Computed values

(100) slab in vacuum with 8 cation layers cleaved from bulk rock-salt MgO (space group Fm-3m), 2×2 cell, with 1 × (O replaced by 2 Cl) on each face per 35 Å² cell / r2SCAN+rVV10 (remark: not checked against measurements) / surface stress fxx (x along the 5.92 Å cell edge, tensile > 0): 1.07 N/m / τ⊥ (surface stress normal to the 5.92 Å cell edge, tension positive): 1.07 N/m / magnitude of the shear component of the surface stress along the 5.92 Å axis: 0.00 N/m